## monoclinic HfO2 (space group P21/c), Bi(Hf), spin-polarized, total moment 0 μB at charge state +1 and 1 μB at charge state 0
DD-r2SCAN results
remark: one charge is never the lowest (negative U); such barriers missed their lab check, and real ones can be far lower
classical electron trapping barrier from configuration-coordinate potential energy curves, defect charge +1 before capture: 1.66 eV
Marcus barrier for electron capture in charge state +1: 1.76 eV